Calculated properties

compound & space group & case & theory & result \\
\hline
Sc$_{4}$Rh$_{2}$CuZn(10-10) surface & No. 166 & 6.6 Å slab & DFT-r2SCAN & density of states within about 0.2 eV of the Fermi level 0.731 states/eV per atom \\
Hf2SnS4Se2 & P3m1 & Bi substituting for S (site 4 of 4), 1 in 16 & r2SCAN+D3(BJ) & substitution energy 3.68 eV \\
KAuSe$_{2}$ & No. 127 & V$_{Au}^{0}$ defect, 32-site supercell & PBE0-1/3 & calculated widest gap near the Fermi level 1.412 eV; calculated gap between filled and empty levels 0.000 eV \\
Sc$_{4}$As$_{3}$S & No. 65 & vanadium-on-Sc substitution (next to 4 As and 2 S), 1 in every 16 substituted & DFT-r2SCAN & substitution energy 2.28 eV \\